Computed values

formula & symmetry & case & functional & remark & result \\
\hline
La3TiO6 & Cmc21 & - & r2SCAN+U+rVV10 & - & volume 16.0 Å³ per atom \\
O$_9$Pb$_3$V$_2$ & P2$_1$/m & - & r2SCAN+U & - & theoretical band gap 1.63 eV \\
Cu3Ta7O19 & P63/m & (0001) surface & PBEsol & - & surface energy 1.41 J/m² \\
AgBa$_3$CdF$_3$S$_3$ & P$\bar{4}$m2 & (1 0 6) face & r2SCAN & may be polar & surface energy 0.54 J/m² \\
CdO$_{28}$Si$_8$TcY$_6$ & P1 & (1 $\bar{1}$ 0) face & r2SCAN & - & surface energy 1.15 J/m² \\
Rb2CoSe2 & Ibam & - & r2SCAN+rVV10 & - & largest atomic moment 2.30 μB; magnetisation 0.00 T; lead of parallel spins over the best other order -100 meV per magnetic atom \\
Cd$_4$GeMg$_4$Se$_{16}$Zn$_7$ & P1 & - & HSEsol & - & energy of formation -0.88 eV per atom \\
AlZr$_3$ & Pm$\bar{3}$n & O in an interstitial position & r2SCAN & - & binding energy of one added O atom 4.60 eV; volume that one added O atom takes up 12.2 Å³; change of the cell's net moment with one O atom added -0.85 μB \\